Computed values

Crystal  System  Method  Remark  Result
clean (010) face of orthorhombic NiSi (Pnma, shortest axis b)  surface Si atom (bonded to 5 Ni; level with the surface's top heavy atom; one of 4 alike)  r2SCAN ΔSCF on r2SCAN+rVV10 geometries  its lab check passed, but had no case like this; the thin slab distorts; the surface is metastable, as it has a lower form  core-level Si 2p3/2 binding energy (from the Fermi level, calibrated to one measured line) 99.49 eV; core-level Si 2p3/2 binding-energy shift (relative to the substrate's own line) -0.08 eV; initial-state part of the Si 2p3/2 shift (relative to the substrate's own line) 0.09 eV; final-state (screening) part of the Si 2p3/2 shift (relative to the substrate's own line) -0.17 eV
Si(100)-(2×1) with the dangling bond of every dimer atom saturated by one Cl  surface Si atom (bonded to Cl and 2 Si, and to O of the adsorbate; 1.9 Å below the adsorbate-free surface's top heavy atom) beside reacted MeCHO (inserted into a surface Si-Si bond), coverage 0.85 per nm²  PBEsol ΔSCF on r2SCAN+rVV10 geometries  other products may be lower  core-level Si 2p3/2 binding energy (from the vacuum level of the adsorbate-free surface, calibrated to one measured line) 106.33 eV; core-level Si 2p3/2 binding-energy shift (relative to the substrate's own line) 1.32 eV
bare CoSi2(111), ending in a Si-Co-Si trilayer  surface Si atom (bonded to 3 Co, and to N of the adsorbate; 0.2 Å above the adsorbate-free surface's top heavy atom) beside intact adsorbed NH, coverage 0.91 per nm²  PBEsol ΔSCF on r2SCAN+rVV10 geometries  its lab check passed, but had no case like this; a bond of the surface opens  core-level Si 2p3/2 binding energy (from the Fermi level, calibrated to one measured line) 99.69 eV; core-level Si 2p3/2 binding-energy shift (relative to the substrate's own line) 0.11 eV
bare Ir(111)  Si atom (in SiH; bonded to H, and to 3 Ir of the surface) of the adsorbed product of the step SiH2Cl* → SiH2* + Cl* (earlier: SiH2Cl2 dissociates at its bond to Cl), coverage 0.98 per nm²  r2SCAN ΔSCF on r2SCAN+rVV10 geometries  its lab check passed, but had no case like this; one H had left the Si atom beforehand, which the equation doesn't show; the product may have lower forms  core-level Si 2p3/2 binding energy (from the Fermi level, calibrated to one measured line) 99.50 eV
clean Ru(0001)  Si atom (bonded to 3 Ru of the surface) of intact adsorbed SiH3, coverage 0.99 per nm²  PBEsol ΔSCF on r2SCAN+rVV10 geometries  its lab check passed, but had no case like this; at best metastable, as a reacted form is lower  core-level Si 2p3/2 binding energy (from the Fermi level, calibrated to one measured line) 99.27 eV
α-cristobalite SiO2(101) with 4.9 OCH3 per nm²  surface Si atom (bonded to 4 O; 3.3 Å below the surface's top heavy atom; one of 4 alike)  r2SCAN ΔSCF on r2SCAN+rVV10 geometries  its lab check passed, but had no case like this  core-level Si 2p3/2 binding energy (from the vacuum level, calibrated to one measured line) 107.61 eV
β-Si₃N₄ (0001) surface without adsorbates  surface Si atom (bonded to 3 N, and to S of the adsorbate; 0.3 Å below the adsorbate-free surface's top heavy atom) beside intact adsorbed EtSH, coverage 0.67 per nm²  HSE06 ΔSCF on r2SCAN+rVV10 geometries  its lab check passed, but had no case like this; the surface is metastable, as it has a lower form; at best metastable, as a reacted form is lower  core-level Si 2p3/2 binding energy (from the vacuum level of the adsorbate-free surface, calibrated to one measured line) 106.93 eV; core-level Si 2p3/2 binding-energy shift (relative to the substrate's own line) 0.12 eV
bare, unpassivated (001) surface of the C54 polymorph of TiSi₂  surface Si atom (bonded to 2 Si and 3 Ti, and to 2 C of the adsorbate; 0.1 Å below the adsorbate-free surface's top heavy atom) beside intact adsorbed CoCp(CO)2, coverage 0.64 per nm²  RPBE ΔSCF on r2SCAN+rVV10 geometries  its lab check passed, but had no case like this; the thin slab distorts; the surface is metastable, as it has a lower form; at best metastable, as a reacted form is lower; a bond of the surface opens  core-level Si 2p3/2 binding energy (from the Fermi level, calibrated to one measured line) 99.57 eV; core-level Si 2p3/2 binding-energy shift (relative to the substrate's own line) 0.49 eV
TaN(100) (cubic, clean, distorted)  Si atom (in C3H9Si; bonded to 3 C, and to N of the surface) of reacted SiMe3(NMe2) (split into C3H9Si (on N) and C2H6N (on Ta)), coverage 0.65 per nm²  RPBE ΔSCF on r2SCAN+rVV10 geometries  its lab check passed, but had no case like this; the thin slab distorts; the surface is metastable, as it has a lower form; the slab is probably too thin, so it may be 0.4 eV off; other products may be lower  core-level Si 2p3/2 binding energy (from the Fermi level, calibrated to one measured line) 101.37 eV
gaseous hexamethyldisilazane (SiMe3(NHSiMe3))  Si atom (bonded to N and 3 C; one of 2 alike), isolated molecule  PBEsol ΔSCF on r2SCAN+rVV10 geometries  -  core-level Si 2p3/2 binding energy (from the vacuum level, calibrated to one measured line) 105.89 eV; core-level Si 2p3/2 binding-energy shift (relative to Si bonded to 4 H in gaseous SiH4) -1.21 eV
OH-terminated anatase TiO₂(001) (4.7 terminal OH nm⁻²)  Si atom (in C5H16NSi, which has no bond to the surface; bonded to 3 C and N) of reacted SiMe3(NMe2) (turned into C5H16NSi (with H from the slab, with no bond to the surface)), coverage 0.78 per nm²  r2SCAN ΔSCF on r2SCAN+rVV10 geometries  its lab check passed, but had no case like this; the real surface's full reconstruction is left out; other products may be lower  core-level Si 2p3/2 binding energy (from the vacuum level of the adsorbate-free surface, calibrated to one measured line) 107.35 eV
bare Si₀.₅Ge₀.₅(100) in the p(2×2) buckled-dimer reconstruction  -  PBEsol ΔSCF on r2SCAN+rVV10 geometries  one random arrangement of the alloy  core-level Si 2p3/2 binding energy (interior line, about 4 Å deep, from the vacuum level, calibrated to one measured line) 104.29 eV
clean Pt(111)  Si atom (in C3H9Si; bonded to 3 C, and to Pt of the surface) of the adsorbed product of the step SiMe3(NMe2) → SiMe3* + NMe2*, coverage 0.94 per nm²  PBEsol ΔSCF on r2SCAN+rVV10 geometries  its lab check passed, but had no case like this; the program warned about the relaxation's electronic state; the product may have lower forms  core-level Si 2p3/2 binding energy (from the Fermi level, calibrated to one measured line) 99.23 eV
clean TiN(100)  Si atom (bonded to O and 3 C) of intact adsorbed SiMe3(OMe), coverage 0.86 per nm²  r2SCAN ΔSCF on r2SCAN+rVV10 geometries  its lab check passed, but had no case like this; the hole is probably overscreened in this small cell  core-level Si 2p3/2 binding energy (from the Fermi level, calibrated to one measured line) 102.92 eV
a-InGaZnO₄ (6.9 OH/nm²)  Si atom (in a molecule with no bond to the surface; bonded to N and 3 C) of intact adsorbed SiMe3(NMe2), coverage 0.86 per nm²  HSE06 ΔSCF on r2SCAN+rVV10 geometries  its lab check passed, but had no case like this; one small patch, and a learned potential made the glass; the surface is metastable, as it has a lower form  core-level Si 2p3/2 binding energy (from the vacuum level of the adsorbate-free surface, calibrated to one measured line) 105.45 eV
bare AlN(10-10)  Si atom (bonded to 3 C and N) of intact adsorbed SiMe3(NMe2), coverage 1.08 per nm²  PBEsol ΔSCF on r2SCAN+rVV10 geometries  its lab check passed, but had no case like this; at best metastable, as a reacted form is lower  core-level Si 2p3/2 binding energy (from the vacuum level of the adsorbate-free surface, calibrated to one measured line) 106.08 eV
clean Co(0001)  Si atom (in Cl2Si; bonded to 2 Cl, and to 2 Co of the surface) of reacted SiCl4 (split into Cl2Si (on Co) and 2 × Cl (on Co)), coverage 1.19 per nm²  PBEsol ΔSCF on r2SCAN+rVV10 geometries  its lab check passed, but had no case like this; other products may be lower  core-level Si 2p3/2 binding energy (from the Fermi level, calibrated to one measured line) 100.54 eV
a-Al₂O₃ (7.2 OH/nm²)  Si atom (bonded to 3 H and Cl, and to O of the surface) of intact adsorbed SiH3Cl, coverage 0.90 per nm²  PBEsol ΔSCF on r2SCAN+rVV10 geometries  its lab check passed, but had no case like this; one small patch, and a learned potential made the glass; the surface is metastable, as it has a lower form; a bond of the surface opens  core-level Si 2p3/2 binding energy (from the vacuum level of the adsorbate-free surface, calibrated to one measured line) 106.36 eV
bare Ge(100), with buckled dimers (p(2×2))  Si atom (in H8NSi3; bonded to 3 H and N; Si-N 1.75 Å) of reacted trisilylamine (split into H8NSi3 (on Ge) and H (on Ge)), coverage 0.78 per nm²  HSE06 ΔSCF on r2SCAN+rVV10 geometries  its lab check passed, but had no case like this; other products may be lower  core-level Si 2p3/2 binding energy (from the vacuum level of the adsorbate-free surface, calibrated to one measured line) 106.12 eV
clean W(110)  Si atom (in C3H9Si; bonded to 3 C, and to 3 W of the surface) of reacted SiMe3Cl (split into C3H9Si (on W) and Cl (on W)), coverage 0.88 per nm²  PBEsol ΔSCF on r2SCAN+rVV10 geometries  its lab check passed, but had no case like this; other products may be lower  core-level Si 2p3/2 binding energy (from the Fermi level, calibrated to one measured line) 99.95 eV
(110) surface of molybdenum with a 2×1 superstructure of oxygen in threefold hollows at half-monolayer coverage  Si atom (bonded to H and 3 C) of intact adsorbed SiHMe3, coverage 0.89 per nm²  r2SCAN ΔSCF on r2SCAN+rVV10 geometries  its lab check passed, but had no case like this; at best metastable, as a reacted form is lower  core-level Si 2p3/2 binding energy (from the Fermi level, calibrated to one measured line) 100.26 eV